First-principles data

Crystal; Space group; Functional; Plasma frequency [eV]; Rms Fermi velocity [×10⁵ m/s]; Resistivity times mean free path [×10⁻¹⁶ Ω m²]; Lowest plasma frequency [eV]; Highest plasma frequency [eV]; Resistivity times mean free path along best axis [×10⁻¹⁶ Ω m²]
V2SiC; P63/mmc; DFT-r2SCAN; 3.49; 3.30; 15.8; 3.34; 3.56; 15.2